| compound | space group | system | theory | remark | result |
|---|---|---|---|---|---|
| ZrIBr2 | Amm2 | Cl substituting for I, 1 in 8 | MS1 | - | theoretical largest gap near EF 1.145 eV; theoretical E_LUMO − E_HOMO 0.345 eV |
| InAlI4 | P21/m, no. 11 | neutral vacancy on the In sublattice (V_In), 24-atom cell | HSEsol | - | theoretical largest gap near EF 2.641 eV; theoretical E_LUMO − E_HOMO 0.703 eV; net spin magnetization integrated over the cell 1 Bohr magnetons; highest spin magnetic moment among all atomic sites 0.343 Bohr magnetons |
| K2RuO2F4 | C2/m, no. 12 | - | HSE12 | - | theoretical largest gap near EF 3.749 eV; theoretical E_LUMO − E_HOMO 3.749 eV |
| Rb3SbF6 | R3, no. 146 | - | DFT-r2SCAN | - | theoretical largest gap near EF 5.059 eV; theoretical E_LUMO − E_HOMO 5.059 eV |
| Sc2Br2Cl | C2/m, no. 12 | - | HSE06+D3(BJ) | - | theoretical largest gap near EF 1.175 eV; theoretical E_LUMO − E_HOMO 1.175 eV |
| Ca2Ta2O7 | Fd-3m, no. 227 | - | HSE12 | - | theoretical largest gap near EF 4.332 eV; theoretical E_LUMO − E_HOMO 4.332 eV |
| Ca3AsP2 | P-62m, no. 189 | Si atom occupying an As lattice site (Si_As), 1 in 6 | DFT-HSE06 | - | theoretical largest gap near EF 0.494 eV; theoretical E_LUMO − E_HOMO 0.000 eV |
| Ba2LaRuO6 | P-1 | N substituting for O (site 3 of 3), 1 in 24 | DFT-HSE06 | not the ground state | theoretical largest gap near EF 1.786 eV; theoretical E_LUMO − E_HOMO 1.786 eV; net spin magnetization integrated over the cell 9 Bohr magnetons; highest spin magnetic moment among all atomic sites 1.876 Bohr magnetons |
| InAl5As6 | C2, no. 5 | neutral vacancy on the In sublattice (V_In), 48-atom cell | HISS | - | theoretical largest gap near EF 1.138 eV; theoretical E_LUMO − E_HOMO 0.890 eV; net spin magnetization integrated over the cell 3 Bohr magnetons; highest spin magnetic moment among all atomic sites 0.347 Bohr magnetons |
| RbLiZnSe2 | I-4m2, no. 119 | - | r2SCANh | - | theoretical largest gap near EF 3.041 eV; theoretical E_LUMO − E_HOMO 3.041 eV |
| CsK2InCl6 | R3, no. 146 | Ba atom occupying a K lattice site (Ba_K) (site 2 of 2), 1 in 6 | DFT-PBEsol | - | theoretical largest gap near EF 2.595 eV; theoretical E_LUMO − E_HOMO 0.271 eV |
| MgZrRhIn | F-43m | Hf substituting for Zr, 1 in 16 | DFT-HSE06 | - | theoretical largest gap near EF 0.757 eV; theoretical E_LUMO − E_HOMO 0.757 eV |